DFT results

| formula | space group | method | ΔHf [eV atom⁻¹] |
|---|---|---|---|
| ThAsTe | P4/nmm | r2SCAN+rVV10 | -1.37 |